Computed values

DFT (PBEsol) run on wolframite-type GaTaO4 (P2/c), Hg substituting for Ga, 1 in 4 (remark: doubtful: the moment doesn't fit the electron count, so bands are partly filled on this k-mesh) finished: M_tot per cell = 0.718 Bohr magnetons, largest on-site spin moment = 0.159 Bohr magnetons
DFT (r2SCAN) run on Cu3AsSe4 (I-42m, #121), Ag_As center, 1 in 4 finished: substitutional energy = 0.51 eV
r²SCANh run on ZnInAsSe (R3m, #160), Cd_Zn center, 1 in 7 finished: theoretical largest E_g near the Fermi energy = 1.073 eV, theoretical E_LUMO − E_HOMO = 1.073 eV
vdW-DF3-opt1 run on LaAuZnAs2 (P3m1), (11-20) surface, 4.3 Å film finished: valence band maximum below the vacuum level = 4.24 eV
DFT (LDA) run on Pb4SnS5 (C2/m, #12), neutral Sn_Pb center (site 1 of 2), 30-atom cell, from the pure elements (remark: doubtful: it includes the strain energy of another functional's geometry) finished: ΔE_f = 0.32 eV
vdW-DF-cx run on Sr3AlO (Pm-3m, #221), Cl_O center, 1 in 8 (remark: doubtful: it includes the strain energy of another functional's geometry) finished: substitutional energy = 2.56 eV
hybrid DFT (HSE06) run on monoclinic zinc tungstate, Fe_Zn center, 1 in 4 finished: theoretical largest E_g near the Fermi energy = 2.259 eV, theoretical E_LUMO − E_HOMO = 2.259 eV, M_tot per cell = 4 Bohr magnetons, largest on-site spin moment = 3.599 Bohr magnetons
AM05 run on BaCaCoNaN (Imma, #74) finished: DOS within ~0.4 eV of E_F = 0.587 states/eV per atom